First-principles data

With r2SCAN+rVV10 with HSE06 band edges, we obtain for a Ti(0001) coating on SrHfO3(001) a φ_Bn of 0.97 eV. With r2SCAN+rVV10 with HSE06 band edges, we obtain for Ru(0001) on In2O3(110) (bixbyite structure) a φ_Bn of -0.22 eV. With r2SCAN+rVV10 with HSE06 band edges, we obtain for a V(110) coating on Y2SiO5(001) a φ_Bn of 2.13 eV. Calculations on a PtSi/Ge(100) Schottky junction with r2SCAN with HSE06 band edges yield a φ_Bn of 0.63 eV and a φ_Bp of 0.03 eV. With r2SCAN with HSE06 band edges, we obtain for a WSi2/CdSe(000-1) Schottky junction (remark: this method failed a lab check: a barrier's change between two contacts on one III–V crystal; this method failed a lab check: a barrier's change between two nitrides or other such compounds on Si or Ge) a φ_Bn of -0.12 eV and a φ_Bp of 1.53 eV. Calculations on ZrTe3 on 3C-SiC(001) with r2SCAN with HSE06 band edges (remark: this method failed its lab check) yield a φ_Bn of -0.12 eV and a φ_Bp of 2.35 eV. Calculations on an ErAu/6H-SiC(0001) Schottky junction with r2SCAN with HSE06 band edges (remark: this method failed its lab check; 4f levels left out) yield a φ_Bn of 1.19 eV and a φ_Bp of 1.72 eV. With r2SCAN+rVV10 with HSE06 band edges, we obtain for a CuAu(101) coating on baddeleyite-type ZrO2(111) a φ_Bn of 1.54 eV. With r2SCAN+rVV10 with HSE06 band edges, we obtain for HfS2(0001) [P-3m1] with an Al(111) [Fm-3m] overlayer (remark: this method failed a lab check: a barrier's change between two metals on one substrate) a φ_Bn of 0.24 eV and a φ_Bp of 1.60 eV. Calculations on Sr3SiO(010) [Pnma] with a PtCoO2(0001) [R-3m] overlayer with r2SCAN+rVV10 with HSE06 band edges (remark: this method failed a lab check: a barrier's change between two metals on one substrate) yield a φ_Bn of 0.91 eV and a φ_Bp of -0.22 eV. With r2SCAN with HSE06 band edges, we obtain for an Ag/InAs(110) Schottky junction (remark: this method failed a lab check: a barrier's change between two contacts on one III–V crystal; this method failed a lab check: a barrier's change between two nitrides or other such compounds on Si or Ge) a φ_Bn of -0.31 eV and a φ_Bp of 0.55 eV. Calculations on a HfNi2Ga/CdTe(001) Schottky junction with r2SCAN with HSE06 band edges (remark: this method failed its lab check) yield a φ_Bn of 0.48 eV and a φ_Bp of 0.77 eV. With r2SCAN+rVV10 with HSE06 band edges, we obtain for a Pt(111) coating on CeO2(111) a φ_Bn of 0.95 eV. Calculations on the NiSi2(110)–ML MoSe2 interface with r2SCAN+rVV10 with HSE06 band edges (remark: this method failed a lab check: a barrier's change between two contacts, against spectra) yield a φ_Bn of 0.98 eV and a φ_Bp of 0.825 eV. Calculations on a TaNi2/3C-SiC(100) Schottky junction with r2SCAN with HSE06 band edges (remark: this method failed its lab check) yield a φ_Bn of 0.67 eV and a φ_Bp of 1.55 eV. With r2SCAN with HSE06 band edges, we obtain for Zn on GaN(0001) (remark: this method failed its lab check) a φ_Bn of 0.95 eV and a φ_Bp of 2.21 eV. Calculations on a PtSn/AlN(000-1) Schottky junction with r2SCAN with HSE06 band edges (remark: this method failed its lab check) yield a φ_Bn of 3.13 eV and a φ_Bp of 2.47 eV. Calculations on a TiCu/GaN(0001) Schottky junction with r2SCAN with HSE06 band edges (remark: this method failed its lab check) yield a φ_Bn of 0.69 eV and a φ_Bp of 2.46 eV. Calculations on a Nb3Sb/Si(110) Schottky junction with r2SCAN with HSE06 band edges (remark: this method failed its lab check) yield a φ_Bn of 0.31 eV and a φ_Bp of 0.81 eV. With r2SCAN+rVV10 with HSE06 band edges, we obtain for La(001) on Hf-ended SrHfO3(101) (orthorhombic perovskite structure) a φ_Bn of 1.01 eV. Calculations on a MoN/AlGaAs2(001) Schottky junction with r2SCAN with HSE06 band edges (remark: this method failed a lab check: a barrier's change between two contacts on one III–V crystal; this method failed a lab check: a barrier's change between two nitrides or other such compounds on Si or Ge) yield a φ_Bn of 1.39 eV and a φ_Bp of 0.35 eV. Calculations on a Pb(111) coating on rutile-type TiO2(101) with r2SCAN+rVV10 with HSE06 band edges yield a φ_Bn of 0.40 eV. With r2SCAN with HSE06 band edges, we obtain for TiNi2Ga on BAs(110) (remark: this method failed its lab check) a φ_Bn of 1.59 eV and a φ_Bp of 0.17 eV. Calculations on a Tl/GaSb(110) Schottky junction with r2SCAN with HSE06 band edges (remark: this method failed a lab check: a barrier's change between two contacts on one III–V crystal; this method failed a lab check: a barrier's change between two nitrides or other such compounds on Si or Ge) yield a φ_Bn of 0.48 eV and a φ_Bp of 0.06 eV.